Si (Fd-3m), interstitial H at the Frank partial of vacancy type, Burgers vector 1/3⟨111⟩, line along ⟨110⟩, fault plane (111), core structure: 5/7 ring, with every atom fourfold, one defect per 15.4 Å of line
functional: r2SCAN
distance from H to its nearest atom (at the core, charge 0): 1.50 Å
Löwdin charge of H (at the core, charge 0): -0.08 e
Hirshfeld moment of H (at the core, charge 0): 0.02 μB
distance of its best site from the core's centre (charge 0): 2.5 Å
excess Voronoi volume of its best site in the clean core (charge 0): 3.1 %

gallium arsenide GaAs (F-43m, #216), interstitial H at the As core of the perfect 60° dislocation, Burgers vector 1/2⟨110⟩, line along ⟨110⟩, glide plane (111), core structure: glide set, with a 5/7 ring and a single period, one defect per 16.0 Å of line
functional: r2SCAN
distance from H to its nearest atom (at the core, charge +1): 1.52 Å
Löwdin charge of H (at the core, charge +1): 0.02 e
distance of its best site from the core's centre (charge +1): 0.4 Å
excess Voronoi volume of its best site in the clean core (charge +1): -0.9 %